ScMg₃ in Pm-3m, cubic; r2SCAN meta-GGA; λ_dip (reflectance): 560 nm; reflectance at the dip: 48 %